First-principles data

the oxidation of the Si-C linkage of the cluster Si(OH)2F-CH3, modelling a low-dielectric-constant organosilicate, by aqueous H2O2 in the presence of F⁻ (3 additional explicit water molecules, 1 M preassociated etchant, stepwise oxidation) was studied in PBE0-D3(BJ)/SMD//B3LYP-D4 (remark: this method missed its lab check), where its relative Gibbs energy of the pre-reactive complex (25 °C, separated reactants as zero) equals -1.8 kJ mol⁻¹, its G_rel of the 1st TS (Si–O formation with 2-fold H transfer, 25 °C, separated reactants as reference) equals 56.2 kJ mol⁻¹, its Gibbs free energy change for forming the intermediate adduct from the separated reactants at 25 °C equals 54.4 kJ mol⁻¹, its free-energy barrier height of TS2 vs. free reactants (C–O made, Si–C and O–O broken, H transferred), 25 °C equals 127.3 kJ mol⁻¹ and its G_rel of the product complex (25 °C, reference: infinitely separated reactants) equals -325.1 kJ mol⁻¹. Si–O bond cleavage in the hafnium silicate cluster model SiF3–OHf(OH)3 by F⁻ in aqueous solution (1 M etchant, 3 more waters treated explicitly, associative channel) was studied in PBE0-D3(BJ)/SMD//B3LYP-D4 (remark: this method missed its lab check; includes the metal's uptake of water; the metal may hold too few waters; forms with a further bridge, which can be much lower, were left out), where its relative Gibbs energy of the pre-reactive complex (25 °C, separated reactants as zero) equals -29.8 kJ mol⁻¹, its relative Gibbs energy of TS1 (Si-F formation, 25 °C, separated reactants taken as zero) equals -17.1 kJ mol⁻¹, its free energy of intermediate 1 (adduct) at 25 °C with respect to the separated reactants equals -38.7 kJ mol⁻¹, its free energy at 25 °C of the second activated complex (2 hydrogen transfers) relative to the sum of the individual reactant free energies equals -3.9 kJ mol⁻¹, its relative Gibbs energy of the adduct INT2 (25 °C, separated reactants as zero) equals -18.9 kJ mol⁻¹ and its G_rel of TS3 (Si–O formation + H transfer, 25 °C, zero at isolated reactants) equals 1.7 kJ mol⁻¹. Within ωB97M-V/SMD//B3LYP-D4, Al-N bond breaking by OH⁻(aq) in AlN modeled as an AlCl2(H2O)-NH2 cluster (3 more waters included explicitly, 1 mol dm⁻³ etchant, proceeds by hydrolysis) (remark: this method missed its lab check; includes the metal's uptake of water; the metal may hold too few waters) is found to have a relative Gibbs energy of the pre-reactive complex (25 °C, separated reactants as zero) of -58.7 kJ mol⁻¹, a transition-state Gibbs energy with respect to the separated reactants (Al–N scission, 25 °C) of -28.9 kJ mol⁻¹ and a G_rel of the product complex (25 °C, reference: infinitely separated reactants) of -62.1 kJ mol⁻¹. Within r2SCAN-D4/SMD//B3LYP-D4, Ge-Si bond breaking by HF(aq) in SiGe modeled as a GeH2(SiH3)-SiH3 cluster (4 extra explicit H2O, [etchant] = 1 M, direct route, no adduct) (remark: this method missed its lab check) is found to have a relative Gibbs energy of the pre-reactive complex (25 °C, separated reactants as zero) of 29.2 kJ mol⁻¹, a Gibbs energy at 25 °C of the activated complex (formation of Ge–F, rupture of Ge–Si, 4 hydrogen transfers) taking the separated reactants as zero of 164.9 kJ mol⁻¹ and a G_rel of the product complex (25 °C, reference: infinitely separated reactants) of 31.9 kJ mol⁻¹. the cleavage of the Si-H bond of Si(GeH3)3-H (a cluster model of SiGe) by HF with H3O⁺ in aqueous solution (reactants plus 3 explicit H2O, preformed etchant complex conc. 1 M, direct non-adduct route) was studied in LC-ωPBE-D3(BJ)/SMD//B3LYP-D4 (remark: this method missed its lab check), where its relative Gibbs energy of the pre-reactive complex (25 °C, separated reactants as zero) equals 28.1 kJ mol⁻¹, its transition-state Gibbs energy with respect to the separated reactants at 25 °C (Si-F bond forming, Si-H bond breaking, 3 hydrogen transfers) equals 111.8 kJ mol⁻¹ and its G_rel of the product complex (25 °C, reference: infinitely separated reactants) equals -26.5 kJ mol⁻¹. the aqueous cleavage of the Si-O bond of Si(OSiH3)2(OH)-OH (a cluster model of SiO2) by acid hydrolysis with H3O⁺ (3 further explicit waters, etchant at 1 mol/L, associative path) was studied in PBE0-D3(BJ)/SMD//B3LYP-D4 (remark: this method missed its lab check; probably too high, as the hydronium must stay beside the bond), where its relative Gibbs energy of the pre-reactive complex (25 °C, separated reactants as zero) equals 29.4 kJ mol⁻¹, its relative Gibbs energy of TS1 (Si-O formation, 25 °C, separated reactants taken as zero) equals 74.3 kJ mol⁻¹, its Gibbs free energy change for forming the intermediate adduct from the separated reactants at 25 °C equals 67.5 kJ mol⁻¹, its relative free energy of TS2 at 25 °C (Si-O cleavage, separated reactants taken as zero) equals 71.7 kJ mol⁻¹ and its G_rel of the product complex (25 °C, reference: infinitely separated reactants) equals 29.5 kJ mol⁻¹. acid hydrolysis of the Ge–O bond in the GeO2 cluster model Ge(OH)3-OGe(OH)3 by aqueous H3O⁺ (1 further explicit water, etchant at 1 mol/L, associative path) was studied in PBE0-D3(BJ)/SMD//B3LYP-D4 (remark: this method missed its lab check; with so few waters the separated reactants lie too high, so the etchant seems too reactive), where its relative Gibbs energy of the pre-reactive complex (25 °C, separated reactants as zero) equals 11.0 kJ mol⁻¹, its relative Gibbs energy of TS1 (Ge-O formation, 25 °C, separated reactants taken as zero) equals 30.5 kJ mol⁻¹, its free energy of intermediate 1 (adduct) at 25 °C with respect to the separated reactants equals 29.1 kJ mol⁻¹, its ΔG(separated reactants → TS2) at 25 °C (H transfer) equals 46.8 kJ mol⁻¹, its relative Gibbs energy of the adduct INT2 (25 °C, separated reactants as zero) equals 39.6 kJ mol⁻¹ and its free energy of the third transition state (Ge-O bond breaking with hydrogen transfer) with respect to the isolated reactants at 25 °C equals 51.5 kJ mol⁻¹. the aqueous cleavage of the Si-O bond of Si(CH3)2-O in the ring Si(CH3)2O(SiH2O) (a cluster model of a low-k organosilicate) by acid hydrolysis with H3O⁺ (1 M etchant, 3 more waters treated explicitly, associative channel) was studied in r2SCAN-D4/SMD//B3LYP-D4 (remark: this method missed its lab check; probably too high, as the hydronium must stay beside the bond), where its relative Gibbs energy of the pre-reactive complex (25 °C, separated reactants as zero) equals 32.3 kJ mol⁻¹, its relative Gibbs energy of TS1 (Si-O formation, 25 °C, separated reactants taken as zero) equals 48.1 kJ mol⁻¹, its Gibbs free energy change for forming the intermediate adduct from the separated reactants at 25 °C equals 46.9 kJ mol⁻¹, its free energy of the second transition state (Si–O bond breaking and hydrogen transfer) with respect to the isolated reactants at 25 °C equals 43.5 kJ mol⁻¹ and its G_rel of the product complex (25 °C, reference: infinitely separated reactants) equals -61.2 kJ mol⁻¹. the aqueous reaction Si(NH2)(OH)2-NHSiH3 + H2PO4⁻ (Si–N scission, SiN_x cluster model) (1 M etchant, 3 more waters treated explicitly, associative channel) was studied in r2SCAN-D4/SMD//B3LYP-D4 (remark: this method missed its lab check), where its relative Gibbs energy of the pre-reactive complex (25 °C, separated reactants as zero) equals -9.9 kJ mol⁻¹, its relative Gibbs energy of TS1 (Si-O formation, 25 °C, separated reactants taken as zero) equals 17.7 kJ mol⁻¹, its free energy of intermediate 1 (adduct) at 25 °C with respect to the separated reactants equals -34.9 kJ mol⁻¹, its ΔG(separated reactants → TS2) at 25 °C (H transfer) equals -9.6 kJ mol⁻¹, its relative Gibbs energy of the adduct INT2 (25 °C, separated reactants as zero) equals -14.0 kJ mol⁻¹ and its G_rel of the 3rd TS (Si-N bond-breaking step, T = 25 °C, zero at isolated reactants) equals -2.2 kJ mol⁻¹. the aqueous-phase reaction of HF plus H3O⁺ with the gallium silicate model cluster Ga(OH)2(H2O)–OSi(OH)3 that breaks the Ga–O bond (3 extra explicit H2O, [preassociated etchant] = 1 M, via initial coordination of the entering group to the metal) was studied in LC-ωPBE-D3(BJ)/SMD//B3LYP-D4 (remark: this method missed its lab check; includes the metal's uptake of water; the metal may hold too few waters; forms with a further bridge, which can be much lower, were left out), where its relative Gibbs energy of the pre-reactive complex (25 °C, separated reactants as zero) equals -39.2 kJ mol⁻¹, its Gibbs free energy at 25 °C of intermediate Int1 (after the metal binds a new ligand other than water, before bond cleavage) referenced to the infinitely separated reactants equals -60.8 kJ mol⁻¹, its ΔG(separated reactants → TS2) at 25 °C (H transfer) equals -29.7 kJ mol⁻¹ and its Gibbs free energy of the second intermediate (bond intact, new non-water ligand on the metal) relative to the separated reactants at 25 °C equals -37.4 kJ mol⁻¹. Si–C bond cleavage in the SiC or SiCO cluster model SiF3-C(SiH3)3 by HF2⁻ in aqueous solution (1 M etchant, 3 more waters treated explicitly, associative channel) was studied in r2SCAN-D4/SMD//B3LYP-D4 (remark: this method missed its lab check), where its relative Gibbs energy of the pre-reactive complex (25 °C, separated reactants as zero) equals 31.8 kJ mol⁻¹, its free energy of intermediate 1 (adduct) at 25 °C with respect to the separated reactants equals -5.9 kJ mol⁻¹, its ΔG(separated reactants → TS2) for Si–F bond formation with transfer of H at 25 °C equals 1.9 kJ mol⁻¹, its relative Gibbs energy of the adduct INT2 (25 °C, separated reactants as zero) equals -8.0 kJ mol⁻¹, its free energy of the third intermediate, with the bond cleaved and a new group attached to the centre, with respect to the isolated reactants at 25 °C equals 55.6 kJ mol⁻¹ and its G_rel of the product complex (25 °C, reference: infinitely separated reactants) equals -120.5 kJ mol⁻¹. Within ωB97M-V/C-PCM//B3LYP-D4, the aqueous cleavage of the Si-Si bond of SiH(SiH3)2-SiH3 (a cluster model of silicon) by F⁻ (2 further explicit waters, etchant at 1 mol/L, associative path) (remark: this method missed its lab check) is found to have a relative Gibbs energy of the pre-reactive complex (25 °C, separated reactants as zero) of 28.9 kJ mol⁻¹, a relative Gibbs energy of TS1 (Si-F formation, 25 °C, separated reactants taken as zero) of 46.0 kJ mol⁻¹, a free energy of intermediate 1 (adduct) at 25 °C with respect to the separated reactants of 37.3 kJ mol⁻¹, a ΔG‡ of TS2 (Si–Si scission, 25 °C) measured from the separated reactants of 91.5 kJ mol⁻¹, a Gibbs free energy of the second intermediate (bond cleaved, new group on the central atom) relative to the separated reactants at 25 °C of 80.3 kJ mol⁻¹ and a G_rel of TS3 (Si–O formation + H transfer, 25 °C, zero at isolated reactants) of 86.4 kJ mol⁻¹. AcOOH-mediated oxidation of the silicon model compound Si(OH)3–SiF3 at its Si–Si bond in water (multistep oxidation in 1 M etchant with 3 extra explicit solvent waters) was studied in r2SCAN-D4/SMD//B3LYP-D4 (remark: this method missed its lab check), where its relative Gibbs energy of the pre-reactive complex (25 °C, separated reactants as zero) equals 3.2 kJ mol⁻¹, its Gibbs free energy difference ΔG at 25 °C of transition state 1 (Si-O formation accompanied by H transfer) with respect to the sum of the isolated reactants equals 12.1 kJ mol⁻¹, its free energy of the intermediate before bond cleavage with respect to the isolated reactants at 25 °C equals -6.3 kJ mol⁻¹, its second transition-state free energy at 25 °C for silicon–oxygen bond formation with hydrogen transfer and cleavage of the Si–Si and O–O bonds, referenced to infinitely separated reactants equals -15.7 kJ mol⁻¹ and its G_rel of the product complex (25 °C, reference: infinitely separated reactants) equals -570.7 kJ mol⁻¹. the aqueous cleavage of the Ge-O bond of Ge(OGeH3)(OH)2-OGeH3 (a cluster model of GeO2) by acid hydrolysis with H3O⁺ (3 further explicit waters, etchant at 1 mol/L, associative path) was studied in ωB97M-V/SMD//B3LYP-D4 (remark: this method missed its lab check; probably too high, as the hydronium must stay beside the bond), where its relative Gibbs energy of the pre-reactive complex (25 °C, separated reactants as zero) equals 20.5 kJ mol⁻¹, its Gibbs free energy difference ΔG at 25 °C of transition state 1 (Ge-O formation accompanied by H transfer) with respect to the sum of the isolated reactants equals 38.5 kJ mol⁻¹, its free energy of intermediate 1 (adduct) at 25 °C with respect to the separated reactants equals 32.5 kJ mol⁻¹, its relative Gibbs energy of the adduct INT2 (25 °C, separated reactants as zero) equals 45.7 kJ mol⁻¹, its G_rel of the 3rd TS (Ge-O bond-breaking step, T = 25 °C, zero at isolated reactants) equals 47.3 kJ mol⁻¹ and its G_rel of the product complex (25 °C, reference: infinitely separated reactants) equals 30.0 kJ mol⁻¹. the aqueous-phase reaction of HF plus H3O⁺ with the yttrium silicate model cluster Y(OH)2(H2O)–OSi(OH)3 that breaks the Y–O bond (3 extra explicit H2O, [preassociated etchant] = 1 M, via initial coordination of the entering group to the metal) was studied in ωB97M-V/SMD//B3LYP-D4 (remark: this method missed its lab check; includes the metal's uptake of water; the metal may hold too few waters; forms with a further bridge, which can be much lower, were left out), where its relative Gibbs energy of the pre-reactive complex (25 °C, separated reactants as zero) equals -173.3 kJ mol⁻¹, its relative Gibbs energy of TS1 (Y-F formation, 25 °C, separated reactants taken as zero) equals -148.4 kJ mol⁻¹, its Gibbs free energy change from the separated reactants to the bond-intact intermediate bearing a new non-water ligand on the metal center at 25 °C equals -184.6 kJ mol⁻¹, its relative free energy of TS2 at 25 °C (Y-O cleavage, separated reactants taken as zero) equals -138.4 kJ mol⁻¹ and its G_rel of the product complex (25 °C, reference: infinitely separated reactants) equals -159.9 kJ mol⁻¹. Within LC-ωPBE-D3(BJ)/SMD//B3LYP-D4, acid hydrolysis of the Mo–O bond in the MoO3 cluster model MoO2(OH)-OMoO2OH by aqueous H3O⁺ (3 more waters included explicitly, 1 mol dm⁻³ etchant, proceeds by hydrolysis) (remark: this method missed its lab check; includes the metal's uptake of water; the metal may hold too few waters; forms with a further bridge, which can be much lower, were left out) is found to have a relative Gibbs energy of the pre-reactive complex (25 °C, separated reactants as zero) of 20.7 kJ mol⁻¹ and a G_rel of the product complex (25 °C, reference: infinitely separated reactants) of 49.2 kJ mol⁻¹.